Calculated properties

crystal & case & theory & remark & on-site spring constant k_min of cobalt in the most compliant direction [eV/Å²] & on-site IFC of Co (intermediate axis) [eV/Å²] & Co self-force constant along the stiffest principal axis [eV/Å²] \\
\hline
wurtzite ZnO & Co_Zn, charge-neutral, N↑ − N↓ = 3 & DFT-PBEsol & sensitive to a small gap between the defect's levels & 10.5 & 10.8 & 10.8 \\